Computed values

We ran r²SCAN+rVV10//rev-vdW-DF2 on the reaction MoO2Cl2* + SiH3* → MoO2Cl* + SiH3Cl* on Si-terminated hexagonal MoSi2(10-11) (remark: the same calculation in rev-vdW-DF2 missed its lab check; further bonds break past the saddle) and found that its activation barrier from the separately adsorbed reactants is 1.23 eV.